HSE run on CaOS (Imm2) finished: calculated band-gap energy = 2.69 eV
HSE run on Ag2AlBaSe4(010) slab (I222), film thickness 10.7 Å finished: calculated band-gap energy = 0.00 eV
MN15 run on Mg3SSe2SnTe (Cm) finished: calculated band-gap energy = 2.60 eV
HSE run on ZrNbSe3Te (Pm) finished: calculated band-gap energy = 0.00 eV